Calculated properties

compound  symmetry  case  theory  result
orthorhombic Ir5Ru3  #38  +2.4% (001) biaxial strain  r²SCAN  longest distance from Ir to its first shell of neighbours 2.803 Å; strain normal to the (001) plane -1.587 %
orthorhombic Ge2IrPt  #31  at 3 GPa  r²SCAN  longest distance from Ir to its first shell of neighbours 3.084 Å; change in volume -1.590 %
orthorhombic FeIrNi2  #25  uniaxially strained by +0.5% along [010]  GGA-PBE  longest distance from Ir to its first shell of neighbours 2.667 Å; mean transverse strain -0.183 %
Ti2IrNiSi2  Pmn21  -  r²SCAN  longest distance from Ir to its first shell of neighbours 2.400 Å
IrNi3Si4  Cc  +0.8% uniaxial strain along [001]  r²SCAN  longest distance from Ir to its first shell of neighbours 2.459 Å; mean transverse strain -0.208 %